With r2SCAN+rVV10, we obtain for HfVGe in P4/nmm (remark: the magnetic order is undecided) a largest atomic moment of 0.60 μB, a magnetisation of 0.00 T, a size of the spin polarisation at Fermi level of 0.00 % and a lead of parallel spins over the best other order of -2 meV per magnetic atom.
With r2SCAN+rVV10, we obtain for Y<sub>6</sub>PdTe<sub>2</sub> in Pnma (remark: the magnetic order is undecided) a largest atomic moment of 0.09 μB, a magnetisation of 0.01 T and a size of the spin polarisation at Fermi level of 6 %.
Calculations on Y2Fe5Ni3B2 in P6mm with DFT (r2SCAN) yield a largest atomic moment of 2.93 μB, a magnetisation of 0.00 T, a size of the spin polarisation at Fermi level of 0.00 % and a lead of parallel spins over the best other order of -12 meV per magnetic atom.
With DFT (r2SCAN), we obtain for RbCo<sub>3</sub>O<sub>6</sub> in C2/m a largest atomic moment of 0.90 μB, a magnetisation of 0.00 T and a lead of parallel spins over the best other order of -26 meV per magnetic atom.
With DFT (r2SCAN), we obtain for FeRe<sub>2</sub>O<sub>8</sub> in C2/m (remark: the magnetic order is undecided) a largest atomic moment of 3.49 μB, a magnetisation of 0.26 T, a size of the spin polarisation at Fermi level of 100 % and a lead of parallel spins over the best other order of 0.0 meV per magnetic atom.
Calculations on WZn<sub>15</sub>Sn<sub>16</sub>As<sub>24</sub>N<sub>8</sub> in P1 with DFT (r2SCAN) yield a largest atomic moment of 0.36 μB, a magnetisation of 0.00 T, a size of the spin polarisation at Fermi level of 0.00 % and a lead of parallel spins over the best other order of -5 meV per magnetic atom.
Calculations on Gd<sub>3</sub>CuO<sub>6</sub> in P-1 with hybrid DFT (HSE06) yield a largest atomic moment of 6.87 μB, a magnetisation of 0.00 T and a lead of parallel spins over the best other order of -2 meV per magnetic atom.
Calculations on Hf<sub>12</sub>TiN<sub>7</sub> in R-3 with DFT (r2SCAN) (remark: the magnetic order is undecided) yield a largest atomic moment of 0.56 μB, a magnetisation of 0.00 T, a size of the spin polarisation at Fermi level of 0.00 % and a lead of parallel spins over the best other order of -3.7 meV per magnetic atom.
Calculations on TaV<sub>2</sub>O<sub>6</sub> in P1 with hybrid DFT (HSE06) (remark: the magnetic order is undecided) yield a largest atomic moment of 1.49 μB, a magnetisation of 0.34 T and a lead of parallel spins over the best other order of 0.0 meV per magnetic atom.
Calculations on Fe<sub>5</sub>Al<sub>4</sub>Si in P4/mmm with DFT (r2SCAN) (remark: the magnetic order is undecided) yield a largest atomic moment of 2.56 μB, a magnetisation of 0.26 T, a size of the spin polarisation at Fermi level of 22 % and a lead of parallel spins over the best other order of -44 meV per magnetic atom.
With DFT (r2SCAN), we obtain for Na<sub>3</sub>Sc<sub>2</sub>Pb<sub>3</sub> in P6<sub>3</sub>/mcm (remark: the magnetic order is undecided) a largest atomic moment of 0.18 μB, a magnetisation of 0.02 T, a size of the spin polarisation at Fermi level of 51 % and a lead of parallel spins over the best other order of 2 meV per magnetic atom.
Calculations on Hg<sub>8</sub>Zn<sub>3</sub>FeTe<sub>12</sub> in P1 with r2SCAN+rVV10 yield a largest atomic moment of 3.31 μB, a magnetisation of 0.00 T and a lead of parallel spins over the best other order of -9 meV per magnetic atom.
With DFT (r2SCAN), we obtain for Fe<sub>13</sub>Ga<sub>3</sub> in Amm2 a largest atomic moment of 2.79 μB, a magnetisation of 2.03 T, a size of the spin polarisation at Fermi level of 43 % and a lead of parallel spins over the best other order of 108 meV per magnetic atom.
Calculations on Gd4Ni3C5 in C2/m with DFT (r2SCAN) yield a largest atomic moment of 7.04 μB, a magnetisation of 0.00 T, a size of the spin polarisation at Fermi level of 0.00 % and a lead of parallel spins over the best other order of -12 meV per magnetic atom.
With r2SCAN+rVV10, we obtain for Ag<sub>8</sub>Hg<sub>4</sub>Sn<sub>3</sub>MoSe<sub>16</sub> in Cm (remark: the magnetic order is undecided) a largest atomic moment of 1.19 μB, a magnetisation of 0.03 T and a lead of parallel spins over the best other order of 0.0 meV per magnetic atom.
Calculations on Cd<sub>24</sub>Zn<sub>7</sub>RuO<sub>32</sub> in Cm with DFT (r2SCAN) (remark: the magnetic order is undecided) yield a largest atomic moment of 2.78 μB, a magnetisation of 0.00 T, a size of the spin polarisation at Fermi level of 0.00 % and a lead of parallel spins over the best other order of -1 meV per magnetic atom.